formula, symmetry, case, method, remark, result, measured
Hf5MnFe4, P4/mmm, -, DFT-r2SCAN, -, electronic density of states near the Fermi level (within about 0.2 eV) 0.318 states/eV per atom; spin polarisation near the Fermi level -49.65 %, -
tantalum vanadium germanide Ta9VGe6, "Amm2, no. 38", "neutral Va_Ta (next to 5 Ge, 8 Ta and 2 V), cell size N_atoms = 32", DFT-PBEsol, -, electronic density of states near the Fermi level (within about 0.4 eV) 0.594 states/eV per atom, -
sodium lanthanum hafnium oxide NaLaHf2O6, "Imm2, no. 44", -, r2SCAN+D3(BJ), -, calculated widest band gap in the vicinity of the Fermi level 4.755 eV; calculated E_gap (HOMO-LUMO) 4.755 eV, -
CaPdAlSi2, I-4m2, -, DFT-r2SCAN, -, a 4.081 Å; c 10.53 Å; mass per unit volume 4.350 g cm⁻³; mean nearest-neighbor separation 2.564 Å; minimum interatomic distance 2.345 Å, -
intermetallic Fe5Pt4Pd, "P2/m, no. 10", "(110) face, 6.9-Å-thick slab", DFT-HSE06, -, WF 4.53 eV, -
MoOBr4, "I4, no. 79", "neutral Br_i, cell size N_atoms = 30", r2SCAN+rVV10, -, M_tot per cell 1 Bohr magnetons, -
intermetallic Ca2Zn7Ga, "P-4m2, no. 115", "Au_Zn (site 2 of 5), with 14.3% gold", DFT-r2SCAN, -, electronic density of states near the Fermi level (within about 0.4 eV) 0.394 states/eV per atom, -
tin monocarbide, "R-3m, no. 166", "(11-20) face, 7.1-Å-thick slab", DFT-PBEsol, -, surface energy σ 0.54 J/m², -
Ba4Ca8Al3Pb, Cm, -, DFT-HSE06, doubtful: it includes the strain energy of another functional's geometry, E_form -0.20 eV per atom, -
intermetallic ZrNb2Al4, "I4/mmm, no. 139", -, SevenNet-0 (machine-learned potential), -, volume per atom 18.0 Å3/atom, -
silver monochloride, "R3m, no. 160", "Se_Cl (site 2 of 4), substituted fraction x = 1/16", DD-RSH-CAM, -, calculated widest band gap in the vicinity of the Fermi level 2.004 eV; calculated E_gap (HOMO-LUMO) 0.000 eV; maximum spin magnetic moment on a single atom 0.430 Bohr magnetons, "undoped AgCl (rock-salt, Fm-3m): band gap 3.2 eV (300 K, indirect)"
intermetallic HfTiBi, "Pnma, no. 62", "neutral Bi_Hf, cell size N_atoms = 24", DFT-r2SCAN, -, average outward breathing displacement of the defect's nearest neighbours 0.066 Å; max. displacement of host atoms 0.227 Å, -